Computed values

MnScThO5 [P-1, no. 2] | r2SCAN+U | formation energy: -3.40 eV/atom